Simulation summary

formula; system; theory; remark; result
pyridine adsorbed on Pt(111), with a quarter layer of O in fcc hollows (2×2); adsorbed without dissociation, 0.94/nm²; rev-vdW-DF2; "not checked against measurements; at best metastable, as a reacted form is lower in r2SCAN+rVV10"; E_ads (negative for stable adsorption) -1.26 eV
otherwise bare NiO(100) slab with adsorbed acetic acid; adsorbed without dissociation, 0.73/nm²; r2SCAN+rVV10; "not checked against measurements; no Hubbard U; at best metastable, as a reacted form is lower in r2SCAN+rVV10"; E_ads (negative for stable adsorption) -1.29 eV
H2 adsorbed on an IrSi(011) slab (axes b < a < c), Si-terminated and precovered with 12.7 H per nm²; surface cell area 1.57 nm²; optB88-vdW//rev-vdW-DF2; the same calculation in rev-vdW-DF2 missed its lab check on clean surfaces; "adsorption energy (negative values indicate binding) -0.09 eV; shift in adsorption energy vs. the clean surface (positive if weaker) -0.02 eV"
O2 adsorbed on clean zinc-blende ZnS(110); adsorbed without dissociation, 0.82/nm²; rev-vdW-DF2//r2SCAN+rVV10; the same calculation in r2SCAN+rVV10 missed its lab check; E_ads (negative for stable adsorption) -0.14 eV